DFT results

When N_Si–H near the SiO<sub>2</sub>-on-Si(001) interface, model 2 (depth in a-SiO<sub>2</sub> = 0.8 Å, relative to interface 1) is calculated with r2SCAN (remark: one site in one model; one charge is only metastable; includes a wider rearrangement of the stack; its rebonding leaves an atom further out short of a bond; its depth differs with its charge; the same calculation in HSE06 missed its lab check), the ε(+2/+1) − E<sub>VBM</sub>, Si is -0.15 eV, the ε(+2/0) − E<sub>VBM</sub>, Si is -0.73 eV and the ε(+1/0) − E<sub>VBM</sub>, Si is -1.31 eV.